First-principles data

## Pt2RhY (P4/mmm, No. 123)
DFT (r2SCAN) results
density of states within about 0.4 eV of the Fermi level: 0.817 states/eV per atom

## B2 AlRu, Sn replacing Ru, 1/16 substitution
hybrid DFT (HSE06) results
density of states within about 0.4 eV of the Fermi level: 0.434 states/eV per atom

## TiZrHf2Te8 (C2/m, No. 12)
r²SCAN+rVV10 results
density of states within about 0.4 eV of the Fermi level: 0.316 states/eV per atom

## BiLa14Mg (P4/mmm, No. 123), neutral missing La atom (site 5 of 5), 32-atom simulation cell
DFT-LDA results
density of states within about 0.4 eV of the Fermi level: 1.331 states/eV per atom